First-principles data

| formula | theory | remark | result |
|---|---|---|---|
| interface between Au(111) and SnO(001) | r²SCAN+rVV10 | this method failed its lab check | interfacial work of separation 0.98 J/m2; work of adhesion (capped at twice the metal surface energy) 0.98 J/m2; contact angle (CA) 101 deg |
| cubic CsHgF₃(100) with a monoclinic Ta₂Se₃(101̄) overlayer | r²SCAN+rVV10 | this method failed a lab check: work of separation | interfacial work of separation 1.04 J/m2 |
| orthorhombic Ru₂Si(001) with a hexagonal LaCu₂(101̄0) overlayer | r²SCAN+rVV10 | - | interfacial work of separation 3.37 J/m2; shortest interfacial contact distance 2.36 Å; Φ(LaCu₂) − Φ(Ru₂Si) -0.64 eV |
| rhombohedral InSe(0001) with a rhombohedral CuAlO₂(011̄2) overlayer | r²SCAN+rVV10 | - | interfacial work of separation 0.33 J/m2; shortest interfacial contact distance 3.00 Å; dipole-induced potential shift at the interface -0.02 eV |
| orthorhombic BaZnOS(110) with a cubic BAs(111)B overlayer | r²SCAN+rVV10 | - | interfacial work of separation 2.62 J/m2; shortest interfacial contact distance 1.35 Å; dipole-induced potential shift at the interface 1.94 eV |
| interface between K(110) and GaN(101̄0) | r²SCAN+rVV10 | this method failed its lab check | interfacial work of separation 0.90 J/m2; work of adhesion (capped at twice the metal surface energy) 0.26 J/m2; contact angle (CA) 0 deg |
| tetragonal ZrSiS(001) with a cubic TaIr₃(100) overlayer | r²SCAN+rVV10 | - | interfacial work of separation 2.55 J/m2; shortest interfacial contact distance 2.34 Å; Φ(TaIr₃) − Φ(ZrSiS) 0.23 eV |
| tetragonal CuAl₂(110) with a cubic TiRu(111) overlayer | r²SCAN+rVV10 | - | interfacial work of separation 4.75 J/m2; shortest interfacial contact distance 2.34 Å; Φ(TiRu) − Φ(CuAl₂) -0.22 eV |
| tetragonal BAsO₄(100) with a SnSe(010) [Cmcm] overlayer | r²SCAN+rVV10 | - | interfacial work of separation 0.20 J/m2; shortest interfacial contact distance 2.67 Å; dipole-induced potential shift at the interface -0.42 eV |
| hexagonal BN(0001) with an orthorhombic SrCO₃(100) overlayer | r²SCAN+rVV10 | - | interfacial work of separation 0.32 J/m2; shortest interfacial contact distance 2.76 Å; dipole-induced potential shift at the interface 0.03 eV |
| cubic ZnSe(110) with a body-centered tetragonal In(101) overlayer | r²SCAN+rVV10 | this method failed a lab check: work of separation | interfacial work of separation 0.44 J/m2 |
| β-NaN₃(011̄2) with a tetragonal Sn(101) overlayer | r²SCAN+rVV10 | this method failed a lab check: work of separation | interfacial work of separation 0.28 J/m2 |